Within HSE06@PBE, the lanthanum yttrium lutetium oxide La2YLuO6 in No. 8 is found to have a theoretical E_g of 5.96 eV. cadmium metatantalate in No. 136 was studied in hybrid DFT (HSE06), where its theoretical E_g equals 4.21 eV. A two-dimensional structure of ordered HfS1.5Se0.5 was studied in DFT (r2SCAN), where its theoretical E_g equals 1.32 eV. Fe3Co intermetallic in No. 65 (-3% uniaxial deformation along [010]) was studied in DFT-PBE, where its theoretical E_g equals 0.00 eV. Al5InN6 in P2/m was studied in hybrid DFT (HSE06), where its theoretical E_g equals 4.77 eV. Within HSEsol, the titanium vanadium oxide TiV3O6 in No. 146 (-0.5% (0001) biaxial strain) is found to have a theoretical E_g of 0.00 eV. Within HSE06@PBE, GeSiO4 in F-43m is found to have a theoretical E_g of 6.00 eV. ordered Sc0.5In0.5N in No. 166 (at a pressure of 6 GPa) was studied in GW (G0W0@PBE), where its theoretical E_g equals 2.94 eV. GeSi5 in No. 119 (-0.75% (001) biaxial strain) was studied in DFT (r2SCAN), where its theoretical E_g equals 0.67 eV. Within HSE06@PBE, the indium gallium aluminum phosphide InGaAlP3 in No. 156 (under biaxial strain of +2.25% in the (11-20) plane, other dimensions fixed) is found to have a theoretical E_g of 1.72 eV. Zr2SSe2Te in P3m1 was studied in DFT-PBEsol, where its theoretical E_g equals 0.00 eV. In the lab, unstrained Mg2SiO4 (forsterite, Pnma) shows a band gap of 8.4 eV (single crystal). Within LAK, wadsleyite (magnesium orthosilicate) (+1% uniaxial deformation along [001]) is found to have a theoretical E_g of 5.68 eV. In experiments on WO3 (P21/c), the band gap is 2.7 eV. Within B3PW91, tungsten(VI) oxide in No. 129 is found to have a theoretical E_g of 1.93 eV. Within HSEsol, ScGeBi3Se7 in No. 156 ([0001]–[11-20] shear strain: +3.6%) is found to have a theoretical E_g of 1.05 eV. Within GW (G0W0@PBE), NbMnCoAl intermetallic in No. 216 (remark: doubtful: the step to a band edge, which was taken from another method's bands, may not hold here) is found to have a theoretical E_g of 0.00 eV. the lead hafnium titanium oxide Pb2HfTiO6 in No. 123 was studied in DFT (LDA), where its theoretical E_g equals 2.24 eV. Within hybrid DFT (HSE06), the lead tin titanium oxide Pb2SnTiO6 in No. 25 is found to have a theoretical E_g of 3.42 eV. Within DFT-PBE, cubic perovskite PTO is found to have a theoretical E_g of 1.61 eV. In2GaAlN4 in P3m1 was studied in HSE06@PBE, where its theoretical E_g equals 1.38 eV. orthorhombic La2TiO5 (+1% (010) biaxial strain) was studied in r2SCAN0, where its theoretical E_g equals 6.20 eV. Experimentally, FeVO4 (P-1) has an optical gap of 2.1 eV. Within DFT-PBE, ferric vanadate in No. 22 is found to have a theoretical E_g of 0.00 eV. Cu3TaSe3S in R3m was studied in hybrid DFT (HSE06), where its theoretical E_g equals 2.47 eV. Pb2Mo3C3Sn2 in No. 156 was studied in vdW-DF-cx, where its theoretical E_g equals 0.00 eV. the magnesium hafnium tantalum oxide MgHfTa2O8 in No. 3 was studied in DFT (LDA), where its theoretical E_g equals 3.62 eV. Within rev-vdW-DF2, AuFeOS in No. 160 (+2.4% (0001) biaxial strain) is found to have a theoretical E_g of 0.00 eV. As measured, CuBiS2 (Pnma) at ambient pressure has a band gap of 1.65 eV. Within rSCAN, the copper bismuth sulfide CuBiS2 in No. 156 (at a pressure of 6 GPa) is found to have a theoretical E_g of 0.00 eV. the hafnium vanadium oxide Hf3VO8 in No. 65 was studied in DFT-PBEsol, where its theoretical E_g equals 0.00 eV. PZT 50/50 in No. 123 (cell parameters taken from Ba2ZrTiO6) was studied in HSEsol, where its theoretical E_g equals 3.24 eV. Within PBE+D3(BJ), Al4Te2SeS in No. 156 (at a pressure of 2 GPa) is found to have a theoretical E_g of 0.70 eV. When unstrained SiC (β (cubic, diamond-type), F-43m) is measured, the band gap is 2.2 eV. Within HSE06@PBE, zincblende silicon carbide (+3% (001) biaxial strain) is found to have a theoretical E_g of 1.76 eV. germanium carbide in No. 187 was studied in HSE06@PBE, where its theoretical E_g equals 2.11 eV. Within HSE06@PBE, ordered Si1.5Ge1.5N4 in No. 5 is found to have a theoretical E_g of 4.47 eV.